{"compound": "rhombohedral Mg3Au3Ge", "space_group": "#166", "method": "r²SCAN", "volume per atom [Å³ per atom]": 19}
{"compound": "ZrNbSi2As2", "space_group": "P4mm", "method": "MS1", "heat of formation [eV per atom]": -0.6}
{"compound": "L12 NbRu3", "system": "+2% uniaxial strain along [001]", "method": "PET-OMAD-S (machine-learned potential)", "lowest optical phonon frequency at Γ (imaginary shown as negative) [cm-1]": 142.4}
{"compound": "Ti2SiPTe2", "space_group": "P-4m2", "method": "r²SCAN+D3(BJ)", "remark": "without LO-TO splitting", "top zone-centre optical mode [cm-1]": 393}